When interstitial Ni in amorphous In2O3 (charge state +3, averaged over cells) is calculated with r²SCAN (remark: a learned potential made the glass), the Bader charge of nickel (Ni) at the beginning of the diffusion hop is 1.39 e, the M_tot (initial state of migration) is 1 μ_B, the NN distance of Ni (initial state, IS, of the migration path) is 1.83 angstrom and the E_strain of the glass (initial state of migration) is 4.92 eV.

When an extra Ni atom in amorphous Ni55W45 (relaxed from the largest voids, mean over sites) is calculated with r²SCAN (remark: a learned potential made the glass), the Bader partial charge of nickel at the transition state of the lowest-activation-energy hop is -0.41 e, the volume enclosed by the zero-flux surfaces around Ni at the lowest-barrier hop's saddle point is 11.8 Å³, the magnetic moment of Ni at the saddle point of the lowest-barrier hop is 0 μ_B and the minimum Ni–neighbour separation at the saddle point of the most facile hop is 2.21 angstrom.

When a surface Ni atom (bonded to 9 Ni, and to O of the adsorbate; 0.1 Å above the adsorbate-free surface's top heavy atom; one of 2 alike) beside the adsorbed product of the step MoO2Cl2 → MoO2Cl* + Cl* on clean Ni(111) (θ = 1.20 nm⁻²) is calculated with r2SCAN on r2SCAN+rVV10 geometries (remark: the product may have lower forms), the Q_Bader of Ni (ground state) is 0.14 e, the atoms-in-molecules (AIM) charge on Ni with the core vacancy present and its charge counted is 0.28 e, the local spin magnetic moment on Ni in the ground state is 0.66 μ_B and the local spin magnetic moment on Ni in the core-hole state is -0.04 μ_B.

When an extra Ni atom in organosilicate glass (SiCOH) with one methyl group to each Si (charge 0, mean over cells' lowest sites) is calculated with r²SCAN (remark: the glass is a bond-switching model), the QTAIM charge of Ni is 0.13 e and the spin moment of the whole cell (N↑ − N↓) is 0.0 μ_B.

When a surface Ni atom (bonded to 4 Si, and to Zr of the adsorbate; 0.1 Å below the adsorbate-free surface's top heavy atom) beside intact adsorbed Zr(NMe2)4 on bare NiSi(010), in the setting Pnma, whose b is the shortest axis (coverage 0.44 per nm²) is calculated with r2SCAN on r2SCAN+rVV10 geometries (remark: the thin slab distorts; the surface is metastable, as it has a lower form; partly dissociated, with a bond stretched by over 18%), the Q_Bader of Ni (ground state) is -0.70 e and the atoms-in-molecules (AIM) charge on Ni with the core vacancy present and its charge counted is -0.28 e.

When interstitial Ni in amorphous HfAl2O5 (charge state 0, averaged over the lowest-energy site in each cell) is calculated with r²SCAN (remark: a learned potential made the glass), the QTAIM charge of Ni is 0.09 e and the spin moment of the whole cell (N↑ − N↓) is 0.0 μ_B.

When an extra Ni atom in amorphous MgSiO3 (charge +3, mean over cells' lowest sites) is calculated with r²SCAN (remark: a learned potential made the glass; charge or spin leaves the guest in some cells), the QTAIM charge of Ni is 1.36 e and the spin moment of the whole cell (N↑ − N↓) is 1 μ_B.